## Ba₂HfZrSn₄O₁₄ in C2, #5
WC results
effective mass of electrons: 0.41 m_e

## RbK₂I₃ in P-3m1, #164
PBEsol results
effective mass of electrons: 0.32 m_e

## MgSn₃O₄ in I4mm, #107, 2D sheet, 1 layer thick
rev-vdW-DF2 results
remark: doubtful: differences from other cells or methods may come from unequal k-meshes, smearings or other settings
effective mass of electrons: 0.45 m_e

## Hf₂Ti₂SnS₁₀ in C2/m, #12
rVV10 results
remark: doubtful
effective mass of electrons: 0.74 m_e

## MgAgInSeS₂ in Cm, #8
SCAN results
effective mass of electrons: 0.17 m_e

## YSc2Al2N5 in C2/m
r2SCAN results
effective mass of electrons: 0.41 m_e

## As₄SO₃ in P1, #1
r2SCAN+D3(BJ) results
effective mass of electrons: 0.55 m_e

## As₂S₂Se in P2₁/c, #14, 2D sheet, 1 layer thick
r2SCAN+D3(BJ) results
effective mass of electrons: 0.74 m_e

## RbKMgSnTe4 in I222
LDA results
effective mass of electrons: 0.31 m_e

## Al6PSb5 in Pmm2
r2SCAN results
effective mass of electrons: 0.27 m_e

## Mg₅STeSe₃ in Cm, #8
TASK results
effective mass of electrons: 0.42 m_e

## In3P2As in Pmn21
TASK results
effective mass of electrons: 0.08 m_e

## Ir₂Bi₂TeS in P2₁, #4
r2SCAN results
effective mass of electrons: 0.33 m_e

## Ba₄TeSeH₄ in Cmmm, #65
r2SCAN results
effective mass of electrons: 0.49 m_e

## PbSn₂S₂Se in Cmc2₁, #36
rev-vdW-DF2 results
effective mass of electrons: 0.33 m_e

## K2AuI2Br3 in P1
vdW-DF-cx results
remark: doubtful
effective mass of electrons: 0.23 m_e

## Sb₂Si₃S₉ in P6₃/m, #176
r2SCAN results
effective mass of electrons: 0.59 m_e

## In₂AlGa₃Se₆ in Cm, #8
r2SCAN+D3(BJ) results
effective mass of electrons: 0.28 m_e

## Rb2K2HClBr2 in P2/m
r2SCAN results
remark: doubtful
effective mass of electrons: 0.84 m_e

## ordered Mg₀.₂Cd₀.₈Se in Cm, #8
r2SCAN+D4 results
effective mass of electrons: 0.13 m_e

## K₂SnSeTe in P2₁/m, #11
r2SCAN results
effective mass of electrons: 0.36 m_e

## InGaAl3Sb5 in Cm
BEEF-vdW results
remark: doubtful
effective mass of electrons: 0.05 m_e

## Ca2CdI6 in P-31m, sheet, 4 layers
r2SCAN+rVV10 results
remark: doubtful
effective mass of electrons: 0.55 m_e

## ThOPo in P4/nmm, #129
rVV10 results
effective mass of electrons: 0.47 m_e